Computed values

According to AM05, a neutral Mg-on-Sc antisite in Mg7Sc in I4/mmm (72-atom cell, Mg-rich) (remark: doubtful: it includes the strain energy of another functional's geometry) has an E_f of 0.32 eV.
According to SevenNet-l3i5 (machine-learned potential), orthorhombic Sr3Cu3Zn8 in Immm has a bulk elastic modulus of 46 GPa.
At the SevenNet-l3i5 (machine-learned potential) level, Ge substituting for O (6-fold site) in tetragonal SrRuO3 in I4/mcm (1 out of 24) shows a ΔE_sub of 5.84 eV.
At the r2SCAN+SOC level, the (10-11) surface of AlB2-type HfB2 in P6/mmm (6.4 Å film) shows a WF of 4.13 eV. In the lab, HfB2 (P6/mmm) shows a work function of 3.6 eV (298 K).
According to r²SCAN, N substituting for O (site 6 of 6) in monoclinic MnI2O6 in P2_1 (4.17% N doping) (remark: not the ground state) has a net magnetic moment of the simulation cell (spin only) of 19 μB and a largest local magnetic moment (spin contribution) of 4.487 μB.
According to MACE-MPA-0 (machine-learned potential), monoclinic BaSr3Pd4Te4 in C2 has a transverse acoustic velocity vT in polycrystalline form of 1.752 km/s and a Debye temperature ΘD from the average sound velocity of 190.3 K.
According to r2SCAN+SOC, Li substituting for Mg in tetragonal MgRhZn in I4mm (1 out of 9) has a density of states within about 0.4 eV of the Fermi energy of 0.269 states/eV per atom.
At the HSE06+D3(BJ) level, rhombohedral YBr3 in R-3 shows a calculated E_gap of 5.02 eV.
According to HISS, the (100) facet of tetragonal LaIr2GaGe in P4/nmm (6.3 Å thick layer) has a calculated E_gap of 0.00 eV.
At the HSE level, the (100) facet of tetragonal Cs2CuAuI6 in I4/mmm (8.1 Å thick layer) shows an electron affinity of 4.73 eV.
At the r²SCAN level, the (001) facet of orthorhombic Ti5VGa6 in Immm (5.8 Å thick layer) shows a WF of 4.16 eV.
According to MACE-MPA-0 (machine-learned potential), rhombohedral Ag3AsO4 in R3c has a ΔEf of -0.76 eV/atom. As measured, Ag3AsO4 (P-43n) has a formation enthalpy of -634.6 kJ/mol.
At the r²SCAN level, Cl substituting for O in tetragonal Cs2Rb2OBr2 in I4/mmm (1 out of 5) shows an a-axis length of 5.631 Å, a unit-cell parameter c of 18.19 Å, a ⟨d⟩ from the doped site to its 6 NNs of 3.160 Å and a lattice volume change on a per-atom basis of 5.470 %.
According to HISS, a 2D sheet of PdSeO3 has a calculated largest Eg near the Fermi energy of 3.370 eV and a calculated E_gap (HOMO-LUMO) of 3.370 eV.
According to PET-MAD-S 1.6 (machine-learned potential), Al substituting for Si (site 1 of 3) in rhombohedral Co2MoSi3 in R3m (1 out of 12) has a ΔE_sub of 0.18 eV.
According to MACE-MPA-0 (machine-learned potential), tetragonal Ti2Ag3AuGa2 in P4mm has a volume per atom of 17.1 Å³ per atom.